DFT-r2SCAN gives a neutral lithium vacancy (VLi) in MnLiAs (P4/nmm) (periodic cell with 24 atoms) a density of states within about 0.4 eV of the Fermi level of 0.174 states/eV per atom, a net spin moment of the cell of 0.000 μB and a largest spin moment on one atom of 3.755 μB. SCAN gives CaCuO2 (P4/mmm) a density of states within about 0.4 eV of the Fermi level of 0.174 states/eV per atom. vdW-DF-C09 gives a nickel substitutional on cobalt (NiCo) in Heusler Co2MnGe (with 6.25% nickel) a density of states within about 0.4 eV of the Fermi level of 0.477 states/eV per atom, a net spin moment of the cell of 40.89 μB and a largest spin moment on one atom of 3.036 μB. DFT-PBE predicts that a tantalum substitutional on niobium (TaNb) in MoNb2N3 (P-6m2) (1 of 8 replaced) has a density of states within about 0.4 eV of the Fermi level of 0.312 states/eV per atom. DFT-r2SCAN gives rhombohedral antimony (remark: doubtful) a density of states within about 0.4 eV of the Fermi level of 0.140 states/eV per atom. rev-vdW-DF2 gives an arsenic substitutional on selenium (AsSe) (site 1 of 6) in NbTaPdSe6 (Cm) (1 of 30 replaced) a density of states within about 0.4 eV of the Fermi level of 0.261 states/eV per atom. DFT-PBE predicts that C substituting for N (next to 4 Nb and 2 Ta) in TaNbN2 (Pmm2) (12.5% C) (remark: doubtful) has a density of states within about 0.4 eV of the Fermi level of 0.238 states/eV per atom. DFT-PBEsol predicts that a gold substitutional on platinum (AuPt) in PtIr (Pmmn) (1 of 16 replaced) has a density of states within about 0.4 eV of the Fermi level of 1.162 states/eV per atom. DFT-r2SCAN gives a sheet of NiGaS2Cl2 a density of states within about 0.4 eV of the Fermi level of 0.318 states/eV per atom, a spin polarisation near the Fermi level of 32.66 % and a largest spin moment on one atom of 0.166 μB. DFT-PBEsol predicts that a germanium substitutional on antimony (GeSb) in W3Hf3Sb2 (R32) (with 25% germanium) has a density of states within about 0.4 eV of the Fermi level of 0.600 states/eV per atom. DFT (LDA) predicts that In2AuCu (Cmmm) has a density of states within about 0.4 eV of the Fermi level of 0.387 states/eV per atom. r²SCAN+D3(BJ)-ATM gives a silicon substitutional on antimony (SiSb) in geversite (platinum diantimonide) (1 of 32 replaced) a density of states within about 0.4 eV of the Fermi level of 0.151 states/eV per atom. DFT-PBEsol predicts that Zr substituting for Nb in TaNbCN (P3m1) (11.1% Zr) has a density of states within about 0.4 eV of the Fermi level of 0.383 states/eV per atom. DFT-r2SCAN gives a 2D form of TiWTe4 a density of states within about 0.4 eV of the Fermi level of 0.597 states/eV per atom. GFN1-xTB (tight binding) predicts that a gallium substitutional on silicon (GaSi) (next to 4 Ge) in SnGe7Si2 (R3m) (with 16.7% gallium) has a density of states within about 0.4 eV of the Fermi level of 0.148 states/eV per atom. DFT-PBEsol gives a chlorine substitutional on phosphorus (ClP) (next to 4 Mo and 2 Ti) in MoTiP2 (Imm2) (1 of 18 replaced) a density of states within about 0.4 eV of the Fermi level of 0.339 states/eV per atom. DFT-r2SCAN gives Zn substituting for Ni in Ni (I4/mmm) (under +1.5% of biaxial strain in the (001) plane, 12.5% Zn) a density of states within about 0.4 eV of the Fermi level of 1.034 states/eV per atom, a spin polarisation near the Fermi level of -67.29 %, a net spin moment of the cell of 4.333 μB and a largest spin moment on one atom of 0.774 μB. DFT-PBE gives an oxygen substitutional on carbon (OC) (next to 3 Nb and 2 Ta) in NbTaC2 (P-6m2) (1 of 16 replaced) a density of states within about 0.4 eV of the Fermi level of 0.406 states/eV per atom. DFT-PBEsol gives an oxygen substitutional on nitrogen (ON) (site 1 of 2) in Zr2HfN3 (Immm) (with 16.7% oxygen) a density of states within about 0.4 eV of the Fermi level of 0.341 states/eV per atom. TPSS gives dicalcium nitride (R-3m) a density of states within about 0.4 eV of the Fermi level of 0.306 states/eV per atom. DFT-r2SCAN gives B9GeAl2Sb12 (Cm) (distant dopant pair) a density of states within about 0.4 eV of the Fermi level of 0.154 states/eV per atom. DFT-PBE predicts that H substituting for N in rock-salt ZrN (Fm-3m) (1 in 16) has a density of states within about 0.4 eV of the Fermi level of 0.327 states/eV per atom. DFT (LDA) gives an antimony substitutional on titanium (SbTi) in MoTiS3Te (P3m1) (1 of 4 replaced) a density of states within about 0.4 eV of the Fermi level of 0.421 states/eV per atom, a net spin moment of the cell of 0.000 μB and a largest spin moment on one atom of 0.000 μB. DFT-PBE gives ZnScSi (P-6m2) a density of states within about 0.4 eV of the Fermi level of 0.432 states/eV per atom. DFT-PBE predicts that a bismuth substitutional on selenium (BiSe) (next to 2 Hf and 1 Ta) in a sheet of TaHfSe4 (with 12.5% bismuth) has a density of states within about 0.4 eV of the Fermi level of 0.406 states/eV per atom. DFT-PBE predicts that a neutral silicon vacancy (VSi) (site 1 of 4) in PdPt3Si4 (Pm) (periodic cell with 32 atoms) has a density of states within about 0.4 eV of the Fermi level of 0.240 states/eV per atom. DFT-PBE predicts that Ge substituting for Al (4-fold site) in Pt3Al7 (Im-3m) (7.14% Ge) (remark: doubtful) has a density of states within about 0.4 eV of the Fermi level of 0.233 states/eV per atom. DFT-PBEsol gives Ru substituting for Ir in IrS2 (Pa-3) (1 in 8) (remark: doubtful) a density of states within about 0.4 eV of the Fermi level of 0.628 states/eV per atom. DFT (LDA) predicts that Co3Ti3GeSi2 (P-62m) has a density of states within about 0.4 eV of the Fermi level of 0.698 states/eV per atom. optB88-vdW gives a vanadium substitutional on tungsten in WNbSe2Te2 (P3m1) (1 of 4 replaced) (remark: doubtful) a density of states within about 0.4 eV of the Fermi level of 0.583 states/eV per atom. DFT-PBEsol predicts that a gold substitutional on cobalt (AuCo) (next to 6 Co and 6 Cu) in AgCuCo2 (P-6m2) (with 6.25% gold) has a density of states within about 0.4 eV of the Fermi level of 1.045 states/eV per atom, a spin polarisation near the Fermi level of -68.15 %, a net spin moment of the cell of 24.19 μB and a largest spin moment on one atom of 1.758 μB. DFT-PBE predicts that Cu (Fm-3m) has a density of states within about 0.4 eV of the Fermi level of 0.284 states/eV per atom.